Calculated properties

monoclinic Hf0.5Zr0.5O2, space group P21/c, with Mg on 6.25% and Ta on 12.5% of cation sites, zero stress, one Hf13Zr13Ta4Mg2O64 special quasirandom structure (SQS) / DFT (LDA) (remark: not checked against measurements) / energy difference from the polar Pca2_1 phase, E − E(Pca2_1): -56.3 meV per formula unit
S-substituted reconstructed clean monoclinic HfO2(001), with 8.5 S per nm² on O sites, recoil ejection of HfS from the surface, Hf at z_top − 1.38 Å (z_top = highest atom), HfS kicked as one unit along the outward normal with its shared ligands, bonded to the surface via 2 Hf-O, 3 Hf-S and 1 S-Hf, A = 1.06 nm², T = 0 K, 15.58 eV recoil, single trajectory, fragment = kicked atoms + ligands that went with them − any that came off / r2SCAN molecular dynamics / restoring force on the departing fragment at 14.91 fs: 5.28 eV/Å / restoring force on the departing fragment at 30.39 fs: 3.97 eV/Å / restoring force on the departing fragment at 47 fs: 2.86 eV/Å / restoring force on the departing fragment at 61.85 fs: 2.88 eV/Å / restoring force on the departing fragment at 82.85 fs: 3.28 eV/Å / restoring force on the departing fragment at 103.84 fs: 2.53 eV/Å
amorphous Ga-Zn oxide (Ga:Zn = 5:1), O atom (bonded to 3 Ga; 2.89 Å from the defect) at an O vacancy holding one H (charge -1; as H on metal; the missing O was bonded to 3 Ga and 1 Zn; nearest metals Ga at 1.6 Å, Ga at 1.7 Å, Ga at 2.3 Å, Zn at 2.6 Å and Ga at 3.4 Å) / DFT-r2SCAN (remark: such values missed their lab check; a learned potential made the glass; metals trap two of the electrons) / nuclear quadrupole coupling constant C_Q of ¹⁷O: 4.01 MHz / η_Q: 0.41
initially clean InP(110) with 8.2 adsorbed HF molecules per nm², removal of one surface atom as PF3(g), 1.47 nm² slab cell / HSE06//r2SCAN+rVV10 (remark: not checked against measurements; a rebuilt layer, which a real surface needn't reach; an upper bound) / lowest-energy removal cost among the sites examined, any ligands taken off the surface: 1.87 eV
cubic boron nitride, oxygen incorporated on the nitrogen sublattice next to a boron vacancy defect, charge +1, spin 3/2, about C3v symmetry, nucleus: B with 4 N at 1.53 to 1.57 Å, 1.53 Å from the atom with the most spin, mean of 3 alike / r2SCAN on HSE06 geometries (remark: a state with opposed spins is lower; not HSE06's ground state; in a test radical the isotropic part was over 25% off the all-electron value) / a_iso(¹¹B): -8.55 MHz / b(¹¹B) (A∥ = a + 2b): 1.03 MHz
amorphous In-Zn oxide (In:Zn = 5:1), O atom (bonded to 4 In; 2.73 Å from the defect) at an O vacancy (charge +2; the missing O was bonded to 4 In; nearest metals In at 2.4 Å, In at 2.4 Å, In at 2.5 Å, In at 2.6 Å and Zn at 3.7 Å) / DFT-r2SCAN (remark: not checked against measurements; a learned potential made the glass; without the cell's charged background, about 0.2 eV higher per unit of positive charge; with the core hole its sign may differ) / initial-state O 1s binding energy relative to the average for oxygen in the defect-free film: 0.41 eV / O 1s binding energy shift in the initial-state approximation, relative to the same atom without the defect: 0.40 eV
reaction Me-amd* + HI* → HMe-amd* + I* on Cu(111), HMe-amd: N,N'-dimethylacetamidine, Me-amd: N,N'-dimethylacetamidinate / harmonic transition-state theory on r2SCAN+rVV10//rev-vdW-DF2 (remark: the same calculation in rev-vdW-DF2 missed its lab check on barriers; no saddle, as the path falls straight to the products) / log10 k_fwd (s⁻¹ per site, unit coverages) at 200 °C: 12.5 / log10 k_fwd (s⁻¹ per site, unit coverages) at 300 °C: 12.5 / log10 k_fwd (s⁻¹ per site, unit coverages) at 400 °C: 12.5 / base-10 logarithm of the per-site reverse rate constant in s⁻¹ at 300 °C and unit coverages: -0.6
gaseous SnMe3(OAc), name: (acetato)trimethyltin / G0W0@ωB97X-D3(BJ)//ωB97X-D3(BJ) (remark: not checked against measurements) / ionisation energy of occupied level 8, counted from the highest, degenerate levels grouped: 14.1 eV / ionisation energy of occupied level 9, counted from the highest, degenerate levels grouped: 14.3 eV / ionisation energy of occupied level 10, counted from the highest, degenerate levels grouped: 14.8 eV / ionisation energy of occupied level 11, counted from the highest, degenerate levels grouped: 15.7 eV / ionisation energy of occupied level 12, counted from the highest, degenerate levels grouped: 16.0 eV / ionisation energy of occupied level 13, counted from the highest, degenerate levels grouped: 18.4 eV
indium zinc oxide (amorphous, 1 In per 2 Zn), O atom (bonded to 1 In and 3 Zn; 3.08 Å from the defect) at interstitial H (charge -1; as H on metal; nearest metals Zn at 1.8 Å, In at 1.9 Å, In at 2.3 Å, Zn at 2.8 Å and Zn at 3.2 Å) / HSE06 on r2SCAN geometries (remark: such values missed their lab check; a learned potential made the glass; usually not the lowest form at this charge; includes a lasting rearrangement of the glass) / nuclear quadrupole coupling constant C_Q of ¹⁷O: -1.62 MHz
CuCl(110), ligand transfer Cl* + Hdmae → dmae* + HCl (dmae = 2-dimethylaminoethoxide), which hands dmae to a top Cu atom (originally bonded to 3 Cl), 1.60 nm² slab cell / rev-vdW-DF2//r2SCAN+rVV10 (remark: r2SCAN+rVV10 missed its lab check on barriers; a bond has opened before the start, over an unknown barrier; a lower path may exist; the saddle may be that of another motion; the whole slab distorted, so it may not be the real surface) / energy of the transition state relative to the isolated reactants: 0.73 eV / reverse activation barrier relative to the adsorbed products: 0.14 eV
P42/nmc tetragonal ZrO2:(Y,H), Y on 3.12% of cation sites, H on 1.56% of anion sites, zero stress, one Zr31YO63H special quasirandom structure (SQS) / r2SCAN+rVV10 (remark: not checked against measurements) / shortest axis of the pseudocubic unit cell: 5.088 Å / intermediate-length cell edge in the pseudocubic setting: 5.088 Å / long-axis lattice parameter of the pseudocubic cell: 5.202 Å
HfZrO4 [Pc], Si on Hf's site next to a vacancy of O, on the O site with 2 Hf + 1 Zr neighbours at a mean 2.11 Å, net spin 0 μB at charge +2 and 1 μB at charge +1 / DFT-r2SCAN (remark: one charge is never the lowest (negative U)) / mass-weighted lattice relaxation ΔQ between the +2 and +1 charge states: 3.47 amu^½ Å / largest single-atom relaxation between charge states +2 and +1: 0.22 Å
zircon-type ZrSiO4, oxygen vacancy defect next to an oxygen vacancy defect, charge -1, spin 1/2, about C2 symmetry, nucleus: Zr with 6 O at 2.23 to 2.32 Å, with the most spin / DFT-HSE06 (remark: hardly checked against measurements for such a metal; this charge is never the stable one; much of the isotropic part may be the PAW potential's error; the isotropic part is numerically unsure by about 3 MHz; the orbital term is left out, and may be large; the isotropic part lacks core polarization) / a_iso(⁹¹Zr): 125 MHz
O interstitial near the Si(001) interface with HfO2, 7.1 Å into the amorphous HfO2 from interface 2, the lower (001) face of Si against HfO2, bonded to 2 Hf + 1 O at charge 0, bonded to 3 Hf at charge -2 / TASK (remark: one site in one model; one charge is only metastable; includes a wider rearrangement of the stack; not converged with the cell's size; its depth differs with its charge; the same calculation in HSE06 missed its lab check) / (0/-2) charge transition level above the Si VBM: -1.87 eV
amorphous Ga-Zn oxide (Ga:Zn = 2:1), metal with a share of the trapped electrons at an O vacancy holding one H (charge -1; with two electrons trapped on metals) / HSE06 on r2SCAN geometries (remark: such values missed their lab check; a learned potential made the glass; some sites may ionize in a larger cell; some sites include a lasting rearrangement of the glass) / ⁷¹Ga nuclear quadrupole coupling constant C_Q (largest absolute value, 40 sites with Ga in that position): 42.9 MHz / 1σ spread in the absolute ⁷¹Ga quadrupole coupling constant C_Q across 40 sites where the atom is Ga: 6.8 MHz / mean ⁷¹Ga quadrupolar coupling strength C_Q (magnitude) over 3 sites bonded to 2 O and 1 H: 33.7 MHz / mean abs. C_Q(⁷¹Ga), 32 GaO_3 sites: 25.2 MHz / mean ⁷¹Ga quadrupolar coupling strength C_Q (magnitude) over 3 sites bonded to 3 O and 1 H: 22.8 MHz
3C-SiC [F-43m], Ag on Si's site, 3C polytype, charge -1, spin 1, about C3v symmetry, nucleus: C with 4 Si at 1.87 to 1.90 Å, 2.92 Å from the atom with the most spin, mean of 6 alike / r2SCAN on HSE06 geometries / spin density integrated over the atom's Voronoi cell: 0.036 electrons
α-quartz SiO2(10-10) at 7.6 vicinal silanol groups/nm², etch step (*O)3SiF + HF(g) + NH3(g) → (*O)2SiF2 + *OH + NH3(g) (HF breaking the Si-O back bond, with NH3 as the proton's relay), A_cell = 1.31 nm² / HSE06-D3(BJ)//r2SCAN+rVV10 with a CCSD(T) cluster correction (remark: not checked against measurements; a proton is already shared or passed in the adsorbed state; the reference surface relaxed to a lower form) / energy of co-adsorption of both molecules prior to reaction (exothermic negative): -1.81 eV
CaO:Zn (rock salt, 4 Zn_Ca in 16 f.u.), SG P1, 1 SQS cell, unstressed / r2SCAN+rVV10 (remark: not checked against measurements; functionals give different space groups) / CN_eff(Zn): 5.5 / maximum Zn displacement from the ideal position: 0.26 Å / maximum O displacement from the ideal position: 0.22 Å
protolytic elimination of HF from Ga(OH)2F + H2O to form Ga(OH)3 in the gas phase / collision-limit rate theory on r2SCAN-D4//ωB97X-D3(BJ) (remark: the same calculation in ωB97M-V missed its lab check on rates; no saddle was found, and the real rate may be far lower) / log10 k_∞ at 100 °C (upper limit, k_∞ in cm³ molecule⁻¹ s⁻¹): -13.9 / log10 k_∞ at 200 °C (upper limit, k_∞ in cm³ molecule⁻¹ s⁻¹): -13.0 / log10 k_∞ at 300 °C (upper limit, k_∞ in cm³ molecule⁻¹ s⁻¹): -12.3 / log10 k_∞ at 400 °C (upper limit, k_∞ in cm³ molecule⁻¹ s⁻¹): -11.9
interstitial N atom beneath the Mo(100) surface, N adlayer at 10.1 at./nm² (8 at./cell), most weakly held atom buried at its energetically preferred site no more than 2.15 Å down, rest of the layer still on the surface / BEEF-vdW on rescaled rev-vdW-DF2 geometries (remark: the same calculation in rev-vdW-DF2 missed its lab check on pure metals) / energy relative to adsorbed N: 1.43 eV
protolytic elimination of HCl from PtClI(CO)2 + HI to form PtI2(CO)2 in the gas phase / ωB97M-V//ωB97X-D3(BJ) (remark: this method missed its lab check on transition metals' reaction enthalpies) / ΔH_r(T = 298 K): -52.6 kJ mol⁻¹ / Gibbs free energy of reaction at 100 °C and 1 bar: -47.5 kJ mol⁻¹ / Gibbs free energy of reaction at 200 °C and 1 bar: -45.6 kJ mol⁻¹ / Gibbs free energy of reaction at 300 °C and 1 bar: -43.7 kJ mol⁻¹ / Gibbs free energy of reaction at 400 °C and 1 bar: -41.6 kJ mol⁻¹
the gas-phase oxidative addition CoH(PF3)3 + SiH2Cl2 → CoH(SiH2Cl)Cl(PF3)3 / ωB97X-D3(BJ) (remark: an atom bridges the metal and another atom in the product) / Hirshfeld charge of the cobalt atom in the product: -0.22 e
HfSiO4 [I41/amd], P on Si's site next to P on Si's site, charge -1, spin 1/2, about C1 symmetry, nucleus: P with 3 O at 1.55 to 1.58 Å and 1 P at 2.23 Å, part of the defect, 2.23 Å from the atom with the most spin / r2SCAN on HSE06 geometries (remark: this charge is never the stable one) / spin density integrated over the atom's Voronoi cell: 0.068 electrons
pristine (0001) facet of β-phase Si3N4, C atom (bonded to 3 H and Si; C-Si 1.86 Å) of intact adsorbed SiMe3(NHSiMe3), surface coverage 0.67 nm⁻² / r2SCAN ΔSCF on r2SCAN+rVV10 geometries (remark: not checked against measurements; the surface is metastable, as it has a lower form; at best metastable, as a reacted form is lower) / core-level C 1s binding-energy shift (relative to C bonded to 3 H and Si in gaseous SiMe3(NHSiMe3)): -0.04 eV / initial-state part of the C 1s shift (relative to C bonded to 3 H and Si in gaseous SiMe3(NHSiMe3)): 1.10 eV / final-state (screening) part of the C 1s shift (relative to C bonded to 3 H and Si in gaseous SiMe3(NHSiMe3)): -1.14 eV
B1 magnesium monoxide, titanium incorporated on the magnesium sublattice next to a magnesium vacancy defect, charge +2, spin 1, about C2v symmetry, nucleus: O with 6 Mg at 2.08 to 2.14 Å, 2.94 Å from the atom with the most spin, mean of 2 alike / DFT-HSE06 (remark: HSE06, which gave the structure, may spread the hole too far) / smallest-magnitude principal value of the ¹⁷O hyperfine tensor: 1.64 MHz / ¹⁷O principal hyperfine coupling constant (middle by magnitude): 1.68 MHz / principal component of A(¹⁷O) with the largest absolute value: -6.51 MHz / core spin-polarisation contribution to A_iso(¹⁷O): 2.18 MHz
bromellite (beryllium monoxide), boron incorporated on the beryllium sublattice, overall spin moment 0 μB when the defect charge is -3, 1 μB when it is -4, metastable arrangement when it is -3 / HISS (remark: the same atoms are lower as another defect; an unsure charge correction; such values missed their lab check) / vertical electron photoionization energy of the defect in charge state -4: 3.46 eV / vertical optical emission energy, defect to valence band, charge -4 before capture: 7.38 eV
bare RuAl(110) surface, C atom (bonded to H, 2 C and Ru; C-C 1.42 to 1.43 Å, C-Ru 2.30 Å; one of 5 alike) of intact adsorbed RuCp2, surface coverage 1.00 nm⁻² / RPBE ΔSCF on r2SCAN+rVV10 geometries (remark: not checked against measurements; partly dissociated, with a bond stretched by over 18%; at best metastable, as a reacted form is lower) / vacuum-referenced C 1s binding-energy shift (work function of the adsorbate-free surface added) vs. C bonded to H, 2 C and Ru in gas-phase bis(cyclopentadienyl)ruthenium: -0.84 eV
Ge(100)-(2×1), with one OH and one H on each dimer, and every OH on the same side of the row, Cl atom (in Cl3Hf; bonded to Hf; one of 3 alike) of reacted HfCl4 (split into Cl3HHfO (with OH from the slab, on O) and Cl (on Ge)), coverage 0.78 per nm² / r2SCAN ΔSCF on r2SCAN+rVV10 geometries (remark: its lab check passed, but had no case like this; other products may be lower) / Cl 2p3/2 binding energy (referenced to the vacuum level of the adsorbate-free surface, calibrated to one measured line): 203.66 eV
clean Ir(111), reaction WF6 → WF5* + F* (dissociative adsorption), in-plane supercell area 1.02 nm² / rev-vdW-DF2//r2SCAN+rVV10 (remark: not checked against measurements) / reactant adsorption energy (negative if bound): -0.25 eV / energy of the product relative to the separated reactants: 0.48 eV / energy of reaction from isolated reactants to product, at the best site identified: 0.38 eV
wurtzite gallium mononitride, arsenic incorporated on the nitrogen sublattice next to calcium incorporated on the gallium sublattice, charge 0, spin 1/2, about C3v symmetry, nucleus: As with 3 Ga at 2.28 Å and 1 Ca at 2.63 Å, part of the defect and with the most spin / r2SCAN on HSE06 geometries (remark: the isotropic part lacks core polarization; in a test radical the isotropic part was over 25% off the all-electron value) / isotropic part of the ⁷⁵As hyperfine interaction: 14.6 MHz / b(⁷⁵As) (anisotropic hf term, A∥ = a + 2b): 222 MHz
amorphous In-Ga-Zn-O (In:Ga:Zn = 1:3:6), Ga atom (with a share of the trapped electrons; neighbours O at 1.85, 1.86 and 1.93 Å; nearest metal Ga at 2.37 Å; 2.02 Å from the defect) at an O vacancy (charge 0; the missing O was bonded to 2 Ga and 1 Zn; nearest metals Ga at 1.0 Å, Ga at 2.0 Å, Zn at 2.4 Å, Zn at 3.1 Å and Zn at 3.6 Å) / HSE06 ΔSCF on r2SCAN geometries (remark: not checked against measurements; a learned potential made the glass) / Ga 2p core-level shift (CLS) from the mean Ga binding energy in the pristine film: -0.63 eV
Si nitride Si-N scission by HF (Si(NHSiH3)2(NH2)-NHSiH3 cluster, aqueous phase), 3 added explicit waters, c(etchant) = 1 mol/L, along the associative path / r2SCAN-D4/SMD//B3LYP-D4 (remark: this method missed its lab check) / relative Gibbs energy of intermediate 4 (adduct, 25 °C, separated reactants taken as zero): -14.5 kJ mol⁻¹ / relative Gibbs energy of TS4 (Si-N bond breaking, 25 °C, separated reactants set to zero): -2.8 kJ mol⁻¹